Compound; Symmetry; System; Functional; Remark; Result
GeMoSi; I4mm; -1.5% uniaxial strain along [001]; PBEsol; doubtful; density of states within about 0.2 eV of the Fermi energy 0.103 states/eV per atom
HfN3TiV; P3m1; +1.6% biaxial strain in the (10-10) plane, other dimensions held; MS2; -; density of states within about 0.2 eV of the Fermi energy 0.502 states/eV per atom
GaN8ScY6; C2/m; -; PET-OMAD-S (machine-learned potential); -; lowest ω_opt(Γ) (< 0 if imaginary) -59.82 1/cm
CaO6Ta2; P4_2/mnm; -; MACE-MPA-0 (machine-learned potential); -; bulk elastic modulus 173 GPa
SbFeO3; R3c; spins alternating (0001) planes; r2SCAN; -; largest on-site spin moment 3.910 Bohr magnetons
AlMg; R-3m; +1% uniaxial strain along [1-100]; PBEsol; -; V/N 19.3 Å^3/atom
Al5Cu; P-3m1; -4.5% uniaxial strain along [0001]; MACE-MPA-0 (machine-learned potential); -; "strain energy 7.349 meV atom⁻¹; uniaxial stress σ (positive in tension) -3.389 GPa"
Ca3SSn; Pm-3m; -; PET-OMAD-S (machine-learned potential); -; "G_Hill 28.20 GPa; Hill Young's modulus EH 69.00 GPa; second-order elastic constant C11 105.1 GPa; second-order elastic constant C12 9.82 GPa; second-order elastic constant C44 19.57 GPa"